Simulation summary

* C5H5NO3S (P21/c, no. 14), pressure: 6 GPa: HSE03 calculated electronic band gap 3.90 eV